At the Meep, on r2SCAN with the gap of HSE06 level, tetragonal Gd<sub>2</sub>Y<sub>2</sub>O<sub>4</sub>TeF<sub>2</sub> in I4/mmm (gap: HSE06, wavelength: 193, period: 100, width: 30, height: 150) shows an extinction ratio of the wire-grid polariser at a wavelength of 193 nm of 40.9 dB and a wire-grid polarizer transmittance at 193 nm of 26 %.